Ga3Cr4Nb2C3 (C2/c) by r2SCAN -> mean Bader charge on niobium atoms 1.41 e, mean Bader charge on chromium atoms 0.93 e, mean Bader charge on gallium atoms -0.52 e, mean Bader charge on carbon atoms -1.65 e
RhMn3S6 (R-3) by r2SCAN -> mean Bader charge on manganese atoms 1.31 e, mean Bader charge on rhodium atoms 0.59 e, mean Bader charge on sulfur atoms -0.75 e
Sn3ZnNi12 (P4/mmm) by r2SCAN -> mean Bader charge on nickel atoms -0.17 e, mean Bader charge on zinc atoms 0.31 e, mean Bader charge on tin atoms 0.58 e
OsFrF6 (R-3m) by r2SCAN -> mean Bader charge on francium atoms 0.99 e, mean Bader charge on osmium atoms 2.76 e, mean Bader charge on fluorine atoms -0.62 e
GaFe5Hf6 (Immm) by r2SCAN -> mean Bader charge on hafnium atoms 1.25 e, mean Bader charge on iron atoms -1.26 e, mean Bader charge on gallium atoms -1.17 e
Hf3Pd3Al2 (P63/mcm) by r2SCAN -> mean Bader charge on hafnium atoms 1.40 e, mean Bader charge on palladium atoms -2.18 e, mean Bader charge on aluminum atoms 1.16 e
GaZnPt2Sr (I-4m2) by r2SCAN -> mean Bader charge on strontium atoms 1.44 e, mean Bader charge on platinum atoms -1.21 e, mean Bader charge on zinc atoms 0.44 e, mean Bader charge on gallium atoms 0.54 e
Pa4H15 (I-43d) by r2SCAN -> mean Bader charge on protactinium atoms 2.14 e, mean Bader charge on hydrogen atoms -0.57 e
CdKRb2Br5 (I4/mcm) by r2SCAN+rVV10 -> mean Bader charge on rubidium atoms 0.84 e, mean Bader charge on potassium atoms 0.89 e, mean Bader charge on cadmium atoms 1.00 e, mean Bader charge on bromine atoms -0.71 e
Be3SrO4 (P-62c) by r2SCAN -> mean Bader charge on strontium atoms 1.62 e, mean Bader charge on beryllium atoms 1.75 e, mean Bader charge on oxygen atoms -1.72 e
Ru2Sr2O7 (Fd-3m) by r2SCAN -> mean Bader charge on strontium atoms 1.60 e, mean Bader charge on ruthenium atoms 2.13 e, mean Bader charge on oxygen atoms -1.07 e
ScCuEuSeS2 (Cmcm) by r2SCAN -> mean Bader charge on europium atoms 1.51 e, mean Bader charge on copper atoms 0.35 e, mean Bader charge on scandium atoms 1.83 e, mean Bader charge on selenium atoms -1.15 e, mean Bader charge on sulfur atoms -1.27 e
La8CoRu2 (C2/m) by r2SCAN -> mean Bader charge on lanthanum atoms 0.70 e, mean Bader charge on cobalt atoms -1.63 e, mean Bader charge on ruthenium atoms -1.98 e
Y6As5Se (C2/m) by r2SCAN -> mean Bader charge on yttrium atoms 1.82 e, mean Bader charge on arsenic atoms -1.88 e, mean Bader charge on selenium atoms -1.49 e
AuSmAs2 (Pnma) by r2SCAN -> mean Bader charge on samarium atoms 1.66 e, mean Bader charge on gold atoms -0.29 e, mean Bader charge on arsenic atoms -0.69 e
Sc5TiRu6 (Immm) by r2SCAN -> mean Bader charge on scandium atoms 1.48 e, mean Bader charge on titanium atoms 1.39 e, mean Bader charge on ruthenium atoms -1.46 e
Ba2CaAl2Sb4 (C2/m) by r2SCAN+rVV10 -> mean Bader charge on barium atoms 1.31 e, mean Bader charge on calcium atoms 1.41 e, mean Bader charge on aluminum atoms 1.62 e, mean Bader charge on antimony atoms -1.82 e
TiTl2Sb2Se6 (C2/m) by r2SCAN+rVV10 -> mean Bader charge on thallium atoms 0.58 e, mean Bader charge on titanium atoms 1.72 e, mean Bader charge on antimony atoms 1.07 e, mean Bader charge on selenium atoms -0.83 e
LaIrGa4 (Cmcm) by r2SCAN -> mean Bader charge on lanthanum atoms 1.44 e, mean Bader charge on iridium atoms -1.50 e, mean Bader charge on gallium atoms 0.02 e
Pu3BaRb2O12 (P-1) by r2SCAN+U -> mean Bader charge on rubidium atoms 0.91 e, mean Bader charge on barium atoms 1.66 e, mean Bader charge on plutonium atoms 2.76 e, mean Bader charge on oxygen atoms -0.98 e
ZnIr2MgSc4 (R-3m) by r2SCAN -> mean Bader charge on scandium atoms 1.51 e, mean Bader charge on magnesium atoms 1.38 e, mean Bader charge on iridium atoms -3.28 e, mean Bader charge on zinc atoms -0.84 e
Ho2O2CN2 (P-3m1) by r2SCAN -> mean Bader charge on holmium atoms 2.18 e, mean Bader charge on carbon atoms 1.76 e, mean Bader charge on oxygen atoms -1.40 e, mean Bader charge on nitrogen atoms -1.66 e
Pd2YSr (P4/mmm) by r2SCAN -> mean Bader charge on strontium atoms 1.28 e, mean Bader charge on yttrium atoms 1.67 e, mean Bader charge on palladium atoms -1.48 e
CrSiTe4 (C2/m) by r2SCAN+rVV10 -> mean Bader charge on chromium atoms 0.95 e, mean Bader charge on silicon atoms 0.70 e, mean Bader charge on tellurium atoms -0.41 e